First-principles data

PdAl$_2$ (P-62m) by MACE-MPA-0 (machine-learned potential) -> bulk modulus 123 GPa
LuSbO4 (P2/c) by PBEsol -> bulk modulus 103 GPa
CsH$_2$SI (Pmma) by PET-OMat-S (machine-learned potential) (remark: doubtful: it relaxed to a cell whose proportions differ from the given one's by over 8%) -> bulk modulus 6 GPa
Mg$_4$La$_2$AlInO$_2$ (I4/mmm) by PBEsol -> bulk modulus 68 GPa
Mg3La3Zn2Al (P-62m) by PBEsol -> bulk modulus 48 GPa
Au$_3$AlGa$_2$Se$_6$ (C2/m) by PBEsol -> bulk modulus 64 GPa
CsAuCdTe$_2$ (Cmme) by MACE-MPA-0 (machine-learned potential) -> bulk modulus 16 GPa
ordered Ba$_2$Sb$_{0.5}$P$_{0.5}$ (P4/mmm) by MACE-MPA-0 (machine-learned potential) -> bulk modulus 30 GPa
WV$_2$S$_6$ (R-3) by rVV10 -> bulk modulus 50 GPa
Zr$_3$TaN (Pm-3m) by HSE06 -> bulk modulus 164 GPa
ordered In$_{0.2}$Al$_{0.8}$P (Imm2) by MACE-MPA-0 (machine-learned potential) -> bulk modulus 91 GPa
Ta$_2$CTe$_2$ (R-3m) by rVV10 -> bulk modulus 61 GPa